Calculated properties

gas-phase dissociative electron attachment e⁻ + Mo(CO)2(CNMe) → Mo(CO)(CNMe)⁻ + CO, CNMe: methyl isocyanide by B2GP-PLYP-D3(BJ)//ωB97X-D3(BJ) (remark: not checked against measurements; spin-contaminated) -> thermochemical threshold energy at 0 K 1.67 eV
gas-phase ion-pair formation e⁻ + TeCl(NEtMe) → TeCl⁻ + NEtMe⁺ (rearranged) + e⁻ by PBE0-D3(BJ)//ωB97X-D3(BJ) (remark: not checked against measurements) -> thermochemical threshold energy at 0 K 4.91 eV
gas-phase dissociative ionization e⁻ + NiCp → Ni⁺ + Cp + 2 e⁻ by PBE0-D3(BJ)//ωB97X-D3(BJ) (remark: not checked against measurements) -> thermochemical threshold energy at 0 K 10.52 eV
the gas-phase ion-pair formation e⁻ + ZnCl(NiPr2) → Zn(NiPr2)⁺ + Cl⁻ + e⁻ by r²SCAN-D4//ωB97X-D3(BJ) (remark: not checked against measurements; a ground state's spin is unsure) -> thermochemical threshold energy at 0 K 7.88 eV